Within r2SCAN+rVV10, C10H8N2O7P2Sn3 in P-1, no. 2 is found to have a formation energy of -0.68 eV atom⁻¹.
Within r2SCAN, HgCaSi in Cmcm, no. 63 is found to have a formation energy of -0.47 eV atom⁻¹.
Ir2MnHf3 in Cmmm, no. 65 was studied in r2SCAN, where its formation energy equals -0.73 eV atom⁻¹.
PaCe2Ca3P6 in C2/m, no. 12 was studied in r2SCAN, where its formation energy equals -1.54 eV atom⁻¹.
GaRh2CaGe in P4/nmm, no. 129 was studied in r2SCAN, where its formation energy equals -0.82 eV atom⁻¹.
NbWZn4 in F-43m was studied in r2SCAN, where its formation energy equals -0.09 eV atom⁻¹.
Within r2SCAN+U, AgMnRhCl6 in P-31c is found to have a formation energy of -1.06 eV atom⁻¹.
FrCuPaS3 in Cmcm was studied in r2SCAN+rVV10, where its formation energy equals -1.52 eV atom⁻¹.
Within r2SCAN, BiSnLa6 in P4/mmm, no. 123 is found to have a formation energy of -0.58 eV atom⁻¹.
Sn6Fe6Hf in P6/mmm, no. 191 was studied in r2SCAN, where its formation energy equals 0.00 eV atom⁻¹.
Zn2Pd9Y in P4/mmm, no. 123 was studied in r2SCAN, where its formation energy equals -0.49 eV atom⁻¹.
TlNaCl3 in R3, no. 146 was studied in r2SCAN+rVV10, where its formation energy equals -1.47 eV atom⁻¹.
Pd5SiBi in P4/mmm, no. 123 was studied in r2SCAN, where its formation energy equals -0.46 eV atom⁻¹.
C14H14CoN8O2 in P21/c was studied in r2SCAN+rVV10, where its formation energy equals -0.03 eV atom⁻¹.
Within r2SCAN+rVV10, HfGaTlBr6 in P-31c, no. 163 is found to have a formation energy of -1.19 eV atom⁻¹.
Al6PdLa in P4/mmm, no. 123 was studied in r2SCAN, where its formation energy equals -0.54 eV atom⁻¹.
SnGa3Ca4 in Pmm2, no. 25 was studied in r2SCAN, where its formation energy equals -0.60 eV atom⁻¹.
PtLaRbO3 in C2/m, no. 12 was studied in r2SCAN, where its formation energy equals -2.14 eV atom⁻¹.
Within r2SCAN, ZrNi5P in P4/mmm is found to have a formation energy of -0.46 eV atom⁻¹.
Within r2SCAN, WCa2O5 in P21/c, no. 14 is found to have a formation energy of -2.95 eV atom⁻¹.
Within r2SCAN, Pd12Pt6Sn in R-3 is found to have a formation energy of -0.13 eV atom⁻¹.
Cd2BiI in I-42d was studied in r2SCAN+rVV10, where its formation energy equals -0.16 eV atom⁻¹.
Within r2SCAN, Ca2O2F2 in C2/m, no. 12 is found to have a formation energy of -3.18 eV atom⁻¹.
Within r2SCAN, Zr2CoNi in P-1 is found to have a formation energy of -0.28 eV atom⁻¹.